First-principles data

| Crystal | Space group | Case | Functional | Remark | Defect formation enthalpy ΔH$_f$ [eV] |
|---|---|---|---|---|---|
| Ti$_3$Ta$_2$Zr$_3$Si$_8$ | Pm, #6 | neutral titanium vacancy defect (v$_{Ti}$) (site 3 of 3), pure-element reservoirs, 32-atom supercell | rMS-RPBEl | doubtful: it includes the strain energy of another functional's geometry | 2.79 |
| InCu$_2$Ca$_5$ | Fmmm, #69 | neutral indium-on-calcium antisite (In$_{Ca}$) (14-fold site), pure-element reservoirs, 32-atom supercell | LDA | doubtful: it includes the strain energy of another functional's geometry | -0.28 |
| ScHCl | R-3m, #166 | neutral chlorine interstitial (Cl$_{i}$), pure-element reservoirs, 24-atom supercell | r²SCAN+D3(BJ)-ATM | doubtful: it includes the strain energy of another functional's geometry | 1.38 |
| Ti2Te | I4/mmm | neutral Ti vacancy, 27-atom cell, Ti-rich | LDA | doubtful: it includes the strain energy of another functional's geometry | 1.30 |
| Mg3Cd3Se4Te2 | P1 | neutral Mg vacancy (site 1 of 3), 24-atom cell, from the pure elements | HSE06 | doubtful: it includes the strain energy of another functional's geometry | 5.20 |
| PbAuNaSe$_2$ | P-1, #2 | neutral selenium interstitial (Se$_{i}$), pure-element reservoirs, 30-atom supercell | BLYP | doubtful: it includes the strain energy of another functional's geometry | 1.55 |
| Pd$_2$Ge | I4/mmm, #139 | neutral palladium-on-germanium antisite (Pd$_{Ge}$), 24-atom supercell, Pd-rich conditions | mBEEF | doubtful: it includes the strain energy of another functional's geometry | 0.50 |
| AuSrO$_2$ | C2/m, #12 | neutral oxygen vacancy defect (v$_{O}$) (4-fold site), pure-element reservoirs, 24-atom supercell | LDA | doubtful: it includes the strain energy of another functional's geometry | 2.59 |
| HfCu$_2$Se$_3$ | P2$_1$/m, #11 | neutral selenium vacancy defect (v$_{Se}$) (next to 3 Cu and 1 Hf), pure-element reservoirs, 24-atom supercell | r²SCAN+D3(BJ) | - | 3.37 |
| NiPdPtMo | P4mm, #99 | neutral platinum-on-nickel antisite (Pt$_{Ni}$), pure-element reservoirs, 32-atom supercell | PBEsol | - | -0.34 |
| In$_4$Se$_3$S | P3m1, #156 | neutral hydrogen at an interstitial site (H$_{i}$), pure-element reservoirs, 32-atom supercell | r²SCAN+D3(BJ) | doubtful: it includes the strain energy of another functional's geometry | 1.68 |
| CoY$_7$I$_{12}$ | R-3, #148 | neutral yttrium vacancy defect (v$_{Y}$) (6-fold site), pure-element reservoirs, 40-atom supercell | HSE06 | doubtful: it includes the strain energy of another functional's geometry | 1.12 |
| Al$_5$Ga$_2$As$_7$ | Imm2, #44 | neutral oxygen at an interstitial site (O$_{i}$), pure-element reservoirs, 28-atom supercell | HSE06 | doubtful: it includes the strain energy of another functional's geometry | -1.54 |
| Sc4InN3 | P63/mmc | neutral Sc-on-In antisite, 48-atom cell, from the pure elements | HSE06 | doubtful: it includes the strain energy of another functional's geometry | 1.64 |
| AgNiCa$_2$C | P4/mmm, #123 | neutral silver vacancy defect (v$_{Ag}$), pure-element reservoirs, 30-atom supercell | optPBE-vdW | doubtful: it includes the strain energy of another functional's geometry | 0.65 |
| TiNb$_2$Ba$_3$O$_9$ | P-3m1, #164 | neutral oxygen vacancy defect (v$_{O}$) (next to 2 Nb), pure-element reservoirs, 30-atom supercell | r2SCAN | - | 6.84 |
| LaYGaAl | F-43m | neutral Y vacancy, 32-atom cell, from the pure elements | PBEsol | doubtful | 2.44 |
| SnIrRuMg | F-43m, #216 | neutral ruthenium vacancy defect (v$_{Ru}$), pure-element reservoirs, 32-atom supercell | PET-OMat-S (machine-learned potential) | - | -0.01 |
| Al$_3$AuCa$_3$Ge$_2$ | P31m, #157 | neutral germanium-on-calcium antisite (Ge$_{Ca}$), pure-element reservoirs, 27-atom supercell | PBEsol | - | 2.22 |
| La2AuZnSi2 | P-6m2 | neutral Au vacancy, 24-atom cell, from the pure elements | HSE06 | doubtful: it includes the strain energy of another functional's geometry | 2.18 |
| GaIn$_4$ScN$_6$ | Cm, #8 | neutral indium vacancy defect (v$_{In}$) (site 1 of 4), pure-element reservoirs, 36-atom supercell | PBEsol | - | 6.49 |
| Sn2Ge3SeTe4 | Cm | neutral Te vacancy (site 3 of 4), 30-atom cell, from the pure elements | optPBE-vdW | doubtful: it includes the strain energy of another functional's geometry | 1.66 |
| In$_3$Pt$_{12}$Fe | P4/mmm, #123 | neutral platinum vacancy defect (v$_{Pt}$) (site 3 of 5), pure-element reservoirs, 32-atom supercell | r²SCAN+rVV10 | - | 1.39 |
| BaH4O3 | Pmc21 | neutral O vacancy (4-fold site), 32-atom cell, from the pure elements | vdW-DF | doubtful: it includes the strain energy of another functional's geometry | 3.59 |